C2 Ge2 Si1 Sn3 (Cmm2); r2SCAN (remark: doubtful: the cell and its end members may not have kept one structure); ΔE_mix vs. P4̄3m Sn₃SiGe₄ and P4̄3m Sn₃SiC₄: 278.7 meV/atom